DFT results

r²SCAN run on ZrNi2Si2 in I4/mmm, Fe substituting for Ni, 1 in 10 finished: lattice parameter a = 3.745 angstrom, lattice parameter c = 9.658 angstrom, ⟨d_NN⟩ (dopant site, 4-fold coordination) = 2.248 angstrom, change in cell volume per atom = -0.123 %